HSE06+D3 gives NiO2 (nickel dioxide) in P6_3mc (-0.75% biaxial strain in the (0001) plane) (remark: without LO-TO splitting) an ω_max(Γ) of 730 cm⁻¹.

PET-OMAD-S (machine-learned potential) gives WC-type ZrSe an ω_max(Γ) of the simulation cell of 244.6 cm⁻¹.

r²SCAN predicts that Cs2SiCl5Br in I4mm has an average volume per atom of 31 Å^3/atom.

r²SCAN gives Al1 Cu1 Ta2 in I4/mmm a mass per unit volume of 12.02 g/cm^3, a ⟨dNN⟩ of 2.789 Å, a lattice parameter a of 3.944 Å, a lattice parameter c of 8.039 Å and an average of the 12 shortest interatomic distances from the Ta site of 2.807 Å.

Stillinger-Weber (force field) predicts that Cd5 S1 Te5 Zn1 in P3m1 has a min. optical phonon freq. at Γ (imag. as negative) of 26.09 cm⁻¹.

LDA predicts that Ta2Mo3Ni in R-3m has an electronic DOS in a window of about ±0.4 eV centered on the Fermi energy of 1.090 states/eV per atom.

PBEsol gives Cs2MgCl4 in I4/mmm a min. optical phonon freq. at Γ (imag. as negative) of 46.85 cm⁻¹, a mean phonon thermal conductivity κph at a temperature of 300 K of 0.971 W/(m·K), a κL perpendicular to c at 300 K of 1.133 W/(m·K), a lattice thermal conductivity in the c direction at 300 K of 0.646 W/(m·K) and a lattice thermal conductivity (κxx + κyy + κzz)/3 at 300 K with one isotope per element of 0.979 W/(m·K).

PBEsol gives Al1 Ga5 N2 Sb4 in P3m1 (remark: without LO-TO splitting) an ω_max(Γ) of 600 cm⁻¹.